Calculated properties

With r2SCAN+rVV10, we obtain for the reaction Zr-O + H2 → Zr-H + H-O of one molecule with one Zr-O bond in amorphous Zr2Al2O7 (at one 2.21 Å bond picked as typical, with the attacked Zr bonded to 7 O, and the leaving O to 2 Al and 1 Zr at angles of 97° and 139° to the bond, at the transition state) (remark: a learned potential made the glass; the attacked bond doesn't fully break; a higher saddle may lie on the way) a Bader effective charge of the Zr being attacked of 2.56 e, a Bader charge on the leaving O atom of -1.51 e, a QTAIM charge of the molecule's attacking H atom of -0.48 e and a q_Bader(transferred H) of 0.48 e.